Calculated properties

## bare Ru(0001), reaction [C4H7O2]* + Ru(tmm)(CO)3 → [C4H7O2]Ru(tmm)(CO)2* + CO (Ru(tmm)(CO)3 = tricarbonyl(trimethylenemethane)ruthenium) at a full inhibitor layer of butanoic acid (bound by nPrCOOH → C4H7O2* + ½ H2; 6.3 per nm²), less one molecule per cell,, 1.57 nm² cell, gas at 10 Pa
transition-state theory on optB88-vdW//r2SCAN+rVV10 results
remark: not checked against measurements; from a constrained structure, not a true saddle; the final products' energy is unknown; with estimated vibrations
log10 of net reaction events per site per second at 150 °C, disregarding competing reactions: -57.8
log10 of net reaction events per site per second at 250 °C, disregarding competing reactions: -47.0
log10 of net reaction events per site per second at 350 °C, disregarding competing reactions: -39.6

## amorphous Ta<sub>2</sub>O<sub>5</sub> surface with 4.7 OH groups per nm² after bis(tert-butylimido)bis(dimethylamido)molybdenum reacts with O-H* to form O-Mo(NtBu)2(NMe2)* and release dimethylamine, reaction Mo(NtBu)2(NMe2)* + H2 → MoH(NtBu)(NHtBu)(NMe2)*, surface cell area 1.27 nm², p = 10 Pa
transition-state theory on HSE06-D3(BJ)//r2SCAN+rVV10 results
remark: not checked against measurements; one patch of a glass that a learned potential made; the reference surface relaxed to a lower form; the slab has a lower form; with estimated vibrations
lg(k/s⁻¹) for the reaction starting from the adsorbed state, 250 °C: -3.9

## methylated a-SiO<sub>2</sub> (SiOCH model) with 2.8 Si-CH<sub>3</sub> and 1.4 OH per nm², reaction O-H* + Ru(EtCp)(dmpd) → O-Ru(EtCp)* + Hdmpd (Ru(EtCp)(dmpd) = (2,4-dimethylpentadienyl)(ethylcyclopentadienyl)ruthenium) at a full inhibitor layer of butylphosphonic acid (bound by BuPO3H2 + OH* → PC4H10O3* + H2O; 0.7 per nm²), surface cell area 1.45 nm², p = 10 Pa
transition-state theory on r2SCAN+rVV10 results
remark: not checked against measurements; from a constrained structure, not a true saddle; one patch of a glass that a learned potential made; the slab may have a lower form; the top may be a constrained point on the way into the layer; with estimated vibrations
lg(k/s⁻¹) for the reaction starting from the adsorbed state, 250 °C: -6.5

## (0001) face of 4H-SiC with a single hydrogen atom on every outermost silicon, reaction Si-H* + MoCl5 → Si-Cl* + MoHCl4, A = 0.98 nm² per cell
r2SCAN+rVV10 results
remark: not checked against measurements; on the hexagonally stacked one of this polytype's two terraces
ΔE<sub>rxn</sub> (separated reactants → adsorbed products): -0.70 eV
reaction energy from the separated reactants to the separated products: -0.32 eV
E<sub>des</sub> of the gaseous product: 0.38 eV